Calculated properties

According to PBEsol on r2SCAN geometries, an In atom inserted into amorphous Ru50Ti50 (relaxed from the largest voids, mean over sites) (remark: the same calculation in r2SCAN missed its lab check; a learned potential made the glass; some hops end in hardly any well; single hops understate the barrier to diffusion) has a lowest single-hop migration barrier of 1.14 eV.